DFT results

## MnO₆OsRb (P312)
r2SCAN results
Mn quadrupolar coupling constant C_Q (absolute value): 4.30 MHz
highest Mn NQR frequency: 1.19 MHz
electric field gradient (EFG) V_zz at oxygen nuclei: -4.30 ×10²¹ V/m²
EFG asymmetry (O): 0.92
O quadrupolar coupling constant C_Q (absolute value): 2.66 MHz
highest O NQR frequency: 0.713 MHz

## As₂FeMgO₇ (P2₁/c)
r²SCAN+U results
Fe 3d PDOS per atom integrated over occupied states: 6.2
VBM-referenced center of mass of the occupied Fe 3d partial DOS: -3.21 eV
As 4s PDOS per atom integrated over occupied states: 0.5
VBM-referenced center of mass of the occupied As 4s partial DOS: -10.59 eV
As 4p PDOS per atom integrated over occupied states: 1.2
VBM-referenced center of mass of the occupied As 4p partial DOS: -6.70 eV

## Co₃Mn₄Ni (P4/mmm)
r2SCAN results
on-site magnetic moment m_Ni: 0.96 μB

## O₇SeTeZn₂ (P2₁)
r²SCAN shifted to the HSE06 gap results
index of refraction for b-polarized light (589 nm): 1.88
n (λ = 589 nm, E at 17° to c): 1.88
n (λ = 589 nm, E at 28° to a): 1.91

## Mg₃PdPt₂ (Cmmm)
r2SCAN results
computed energy gap: 0.00 eV

## F₈Tl₃U (I4/mmm)
HSE06 results
size of the largest magnetic moment inside any uranium atomic sphere: 0.88 μB

## C₁₄H₁₁N₃O₅ (P-1)
r²SCAN+rVV10 results
computed min. direct gap: 2.15 eV

## AgEuFSe (P4/nmm)
r2SCAN results
logarithmic volume derivative of the magnetic moment: 0.00
modulus of hydrostatic compression: 61.2 GPa

## As₃Cu₄Sr (P4/mmm)
r2SCAN results
resistivity–mean free path product along the worst axis: 20.1 ×10⁻¹⁶ Ω m²

## Cd₂O₅Pu (Cmcm)
r²SCAN+U results
shortest Pu–O bond length: 1.96 Å
shortest Cd–O bond length: 2.21 Å

## GaPTe₂Y₄ (P2/m)
r²SCAN+rVV10 results
ε_2^inter(0.5 eV): 24
ε_2^inter(0.75 eV): 25
ε_2^inter(1 eV): 18
ε_2^inter(1.25 eV): 13
ε_2^inter(1.5 eV): 10
ε_2^inter(2 eV): 7.1

## CuIrZr₄ (Cmmm)
r2SCAN results
remark: metallic, and in good metals electrons carry most of the heat
B/G: 2.46
speed of longitudinal sound waves: 4.88 km s⁻¹
transverse sound velocity: 2.51 km s⁻¹
mean sound velocity v_m: 2.81 km s⁻¹
Debye temperature: 312 K
κ_L,min: 0.76 W/(m K)